Computed values

Within OFR2, Al$_{3}$PtSr (#42) is found to have a mean density of states in a window of roughly ±0.4 eV centred on E$_{F}$ of 0.458 states/eV per atom.